According to DFT (r2SCAN), trigonal YGaN2 [P3_121, #152] has an electron effective mass of 0.46 m_e.
At the mTASK level, β-sodium disulfide shows an electron effective mass of 0.75 m_e.
At the DFT-PBEsol level, orthorhombic SrPb2Se3 [Immm, #71] (remark: doubtful) shows an electron effective mass of 0.19 m_e.
At the optPBE-vdW level, rhombohedral Sr7CaNi2S12 [R32, #155] shows an electron effective mass of 0.67 m_e.